Hf2Pt6C (space group Fm-3m) (on the lattice of Hf2Rh6C) was studied in vdW-DF-cx, where its theoretical electronic band gap equals 0.00 eV. Within HSEsol, monoclinic lead tin mercury selenide PbSn2HgSe4 (space group #10) is found to have a theoretical electronic band gap of 0.00 eV.